Computed values

| Crystal | System | Theory | Result |
|---|---|---|---|
| pair of neutral F and Na atoms in vacuum | lowest electronic state found, positive if the Na end is positive | scalar-relativistic r2SCAN | μ(R = 0.35 Å) -0.73 D; μ(R = 0.4 Å) -1.59 D; μ(R = 0.45 Å) -2.29 D; μ(R = 0.5 Å) -2.69 D; μ(R = 0.6 Å) -3.06 D; μ(R = 0.7 Å) -3.22 D |
| gaseous [AgI]2 | - | PBE0-D3(BJ) | dipole moment 0.03 D; E$_{HOMO}$ -7.08 eV; theoretical H-L gap 4.85 eV; ZPVE 4.0 kJ mol⁻¹; standard molar entropy at 298 K 385 J/(mol K); harmonic wavenumber of the most intense infrared absorption 167 cm^-1 |